Simulation summary

C on O's site with added H near the interface of amorphous Al2O3 on β-Ga2O3(-201), interface 1, 3.4 Å deep in β-Ga2O3 by r²SCAN (remark: one site in one model; the passivant doesn't stay bonded at the defect; includes a wider rearrangement of the stack; an unsure charge correction; the same calculation in HSE06 missed its lab check) -> thermodynamic transition level ε(+5/+3) relative to the β-Ga2O3 VBM 1.37 eV
an O vacancy near the interface of amorphous SiO2 on β-Ga2O3(-201), 1.7 Å into the β-Ga2O3 from interface 2, at a site bonded to 3 Ga by TASK (remark: one site in one model; a metastable level in HSE06; a nearby site is lower; a lower state of another sort isn't counted; includes a wider rearrangement of the stack; not converged with the cell's size; the same calculation in HSE06 missed its lab check) -> thermodynamic transition level ε(+2/+1) relative to the β-Ga2O3 VBM 2.06 eV